Calculated properties

Within r²SCAN, PdSi₂ in Pa3̄ is found to have a formation energy per atom of 0.0 eV atom⁻¹.
Ga₂Zr₇N₇ in P4/nmm was studied in DFT-LDA, where its formation energy per atom equals -1.8 eV atom⁻¹.
Within r²SCAN, Ba₂Y₂O₅ in C2/m is found to have a formation energy per atom of -3.3 eV atom⁻¹.
Within r²SCAN, MgZnAl4As4Te2 in Pmc21 is found to have a formation energy per atom of -0.6 eV atom⁻¹.
Within HSE, RaSn₂O₅ in P2₁/c is found to have a formation energy per atom of -2.0 eV atom⁻¹.
Within r²SCAN, CuAl in Pm-3m is found to have a formation energy per atom of -0.2 eV atom⁻¹. Experimentally, CuAl (C2/m) has a formation enthalpy of -9.8 kcal/mol (298 K).
SrBi₁₂Sc₁₀ZrO₃₆ in P1 was studied in r2SCANh, where its formation energy per atom equals -2.5 eV atom⁻¹.
Within HSE, Cs₃CuSi₄ in P4̄m2 is found to have a formation energy per atom of 0.0 eV atom⁻¹.
Ta₃₆InSi₁₇C₁₈ in R3m was studied in r²SCAN, where its formation energy per atom equals -0.5 eV atom⁻¹.
Within r2SCAN+rVV10, ScHfBi₂ in P3̄m1 is found to have a formation energy per atom of -0.5 eV atom⁻¹.
AlTe3 in Ibam was studied in r2SCAN+D4, where its formation energy per atom equals -0.2 eV atom⁻¹.
Within r²SCAN, Hf₄B₂AsTe in Pmma is found to have a formation energy per atom of -0.9 eV atom⁻¹.
TlInTaWO6 in Imma was studied in r²SCAN, where its formation energy per atom equals -2.1 eV atom⁻¹.
Zn₆GaHfTiO₄N₅ in Cc was studied in HSE, where its formation energy per atom equals -1.1 eV atom⁻¹.
Within r²SCAN, Ir10Cu2Au16Be12Cd2Al3 in Cm is found to have a formation energy per atom of -0.4 eV atom⁻¹.
Within r²SCAN, Cu₃Sn₄ in C2/m is found to have a formation energy per atom of 0.1 eV atom⁻¹.
Within r²SCAN, NbWB in Cmcm is found to have a formation energy per atom of -0.6 eV atom⁻¹.
Cs₂BeSiH₆ in P3m1 was studied in r²SCAN, where its formation energy per atom equals -0.2 eV atom⁻¹.
Within r²SCAN, La8Bi7IO32 in P1 is found to have a formation energy per atom of -2.1 eV atom⁻¹.
Within r²SCAN, Nd7Sc8ThO24 in Pm is found to have a formation energy per atom of -3.8 eV atom⁻¹.
Within r2SCAN+rVV10, CsC₈Te in P1̄ is found to have a formation energy per atom of -0.2 eV atom⁻¹.
RbH (rubidium hydride) in Pm3̄m was studied in r2SCAN+rVV10, where its formation energy per atom equals -0.3 eV atom⁻¹. Experiment gives RbH (Fm-3m) a formation enthalpy of -52.3 kJ/mol (single crystal, 298 K).
Within r²SCAN, Li2ZrO3 in Fddd is found to have a formation energy per atom of -3.0 eV atom⁻¹. In the lab, Li2ZrO3 (C2/c) shows a formation enthalpy of -1760.2 kJ/mol (298.15 K).
GeS (germanium(II) sulfide) in P3̄c1 was studied in optB86b-vdW, where its formation energy per atom equals -0.3 eV atom⁻¹. In the lab, GeS (Pnma) shows a formation enthalpy of -69 kJ/mol (298 K).